| Compound | Symmetry | Method | Remark | Result |
|---|---|---|---|---|
| paracelsian-type SrGa2Si2O8 | - | HSE06 | - | calculated minimum direct energy gap 5.97 eV; calculated band-gap energy (incl. SOC) 5.97 eV |
| Ag2ZnAlS4 | I-4 | r2SCAN | - | mean atomic volume 21.2 A^3/atom |
| Rb4Pu3O10 | P2_1/c | r2SCAN+U | - | E_f -2.60 eV atom⁻¹ |
| Tl2P2S6 | Immm | r2SCAN | - | Tl 6s electron count per atom (filled states) 1.9; Tl 6s-band center vs. VBM (occupied states) -3.75 eV; Tl 6p electron count per atom (filled states) 0.8; P 3p electron count per atom (filled states) 2.8; S 3p electron count per atom (filled states) 4.5; S 3p-band center vs. VBM (occupied states) -2.34 eV |
| C14H32N2O8P2 | P-1 | r2SCAN+rVV10 | - | m_e* 3.20 m₀ |
| CdB2O2(OH)4 | C2/c | r2SCAN | - | shortest H–O bond length 0.97 angstrom; shortest B–O bond length 1.46 angstrom; shortest Cd–O bond length 2.30 angstrom |
| La2VN3 | C2/c | HSE06 | - | calculated band gap E_g 0.00 eV |
| BaMn2TiSi2O10 | P21/m | r2SCAN+U | - | hull distance 87 meV/atom; crystal density 4.19 g/cm3 |
| CaNi4P2 | P4_2/mnm | r2SCAN | - | ρλ figure of merit along the worst transport axis 15.8 ×10⁻¹⁶ Ω m² |
| La2PuN4 | Pbam | r2SCAN | - | V_zz at the La nucleus 10.7 ×10²¹ V/m²; electric field gradient asymmetry η at the lanthanum nucleus 0.98; size of the La NMR quadrupolar coupling C_Q 53.2 MHz; highest ν_NQR(La) 10.2 MHz |
| Zr6RhGa2 | P-62m | r2SCAN | - | interband part of Im ε(ω) at a photon energy of 3 eV 14; interband part of Im ε(ω) at a photon energy of 5 eV 10 |
| La3IrAs | Cmcm | r2SCAN+rVV10 | - | net spin moment 0.07 μB/atom |
| ThRh3 | Pm-3m | r2SCAN | - | electronic density of states at the Fermi level N(E_F) 0.77 per eV per atom |
| Fe3Ni3Al2 | Pmmm | r2SCAN | - | L* value 77; redness (a*) -1; CIE 1976 b* coordinate 1; CIELAB chroma C* 1 |
| Mg4RhAu3 | P4/mmm | r2SCAN | metallic, and in good metals electrons carry most of the heat | B/G 2.35; v_l 4.00 km s⁻¹; S-wave velocity V_S 2.09 km s⁻¹; mean sound speed 2.33 km s⁻¹; θ_D 272 K; amorphous limit of the lattice thermal conductivity 0.69 W/m-K |
| Ti2Co3Zn2 | R-3m | r2SCAN | - | electronic density of states at the Fermi level N(E_F) 0.56 per eV per atom |
| Ba2Pt4CuAs3 | P-4m2 | r2SCAN | - | DOS at E_F with SOC 0.46 per eV per atom |
| HfZr | C2/m | r2SCAN | - | interband part of Im ε(ω) at a photon energy of 0.5 eV 23; interband part of Im ε(ω) at a photon energy of 0.75 eV 47; interband part of Im ε(ω) at a photon energy of 1 eV 43; interband part of Im ε(ω) at a photon energy of 1.25 eV 31; interband part of Im ε(ω) at a photon energy of 1.5 eV 32; interband part of Im ε(ω) at a photon energy of 2 eV 29 |
| Ti5Se4 | I4/m | r2SCAN | - | average net Bader charge per Ti atom 1.08 e; average net Bader charge per Se atom -1.35 e |
| PuPd2Si2 | I4/mmm | r2SCAN | - | nearest-neighbour Si–Si distance 2.33 angstrom; shortest Pd–Si bond length 2.47 angstrom; shortest Pu–Si bond length 3.15 angstrom |
| Tl4SmY3S8 | R-3m | r2SCAN+rVV10 | 4f levels left out | hull distance 1 meV/atom; crystal density 5.94 g/cm3; formation enthalpy with spin-orbit coupling -1.695 eV atom⁻¹ |
| LiTlBaCl4 | P21/m | r2SCAN+rVV10 | - | hull distance 62 meV/atom; cohesive energy (E_coh) 3.83 eV atom⁻¹; crystal density 4.21 g/cm3; formation enthalpy with spin-orbit coupling -2.163 eV atom⁻¹ |
| Sr2ZnIrO6 | I4/m | r2SCAN | - | V_zz at the Sr nucleus -4.42 ×10²¹ V/m²; electric field gradient asymmetry η at the strontium nucleus 0.00; size of the Sr NMR quadrupolar coupling C_Q 32.6 MHz; highest ν_NQR(Sr) 5.43 MHz; V_zz at the Zn nucleus 1.60 ×10²¹ V/m²; electric field gradient asymmetry η at the zinc nucleus 0.00 |
| Ta2NbRu3 | P4/mmm | r2SCAN | - | mean atomic volume 15.9 A^3/atom |